When the (2 1 0) surface of orthorhombic TmPdP [Pnma, #62] is calculated with r²SCAN+rVV10 (remark: 4f levels left out), the ionization potential is 3.79 eV.

We ran r²SCAN+U on the (01-12) surface of rhombohedral NiGeF6 [R-3, #148] and found that its ionization potential is 9.93 eV.

When the (100) surface of NiO [Fm-3m] is calculated with r²SCAN+U, the ionization potential is 5.23 eV. Experiment gives NiO (Fm-3m) an ionisation energy of 5.4 eV.

We ran DFT (r2SCAN) on the (1 0 1) surface of monoclinic HgAuTeF [P21/m, #11] and found that its ionization potential is 5.84 eV.

When the (1 1 0) surface of orthorhombic MgMnSiO4 [Imma, #74] is calculated with DFT (r2SCAN), the ionization potential is 3.43 eV.

We ran DFT (r2SCAN) on the (10-11) surface of ZrSn2O6 [P-31m] and found that its ionization potential is 7.23 eV.

We ran r²SCAN+rVV10 on the (001) surface of KCuZnTe2 [I-4m2] and found that its ionization potential is 2.01 eV.

When the (0001) surface of rhombohedral ScInTe2 [R-3m, #166] is calculated with r²SCAN+rVV10, the ionization potential is 3.61 eV.

When the (1 1 0) surface of tetragonal ZnSnSb2 [I-42d, #122] is calculated with r²SCAN+rVV10, the ionization potential is 4.69 eV.

When the (1 1 0) surface of cubic Bi4Si3O12 [I-43d, #220] is calculated with DFT (r2SCAN), the ionization potential is 6.50 eV.

We ran DFT (r2SCAN) on the (1 1 0) surface of half-Heusler LiBeAs and found that its ionization potential is 4.01 eV.

We ran DFT (r2SCAN) on the (10-10) surface of hexagonal Mg2Zr3O8 [P63mc, #186] and found that its ionization potential is 6.32 eV.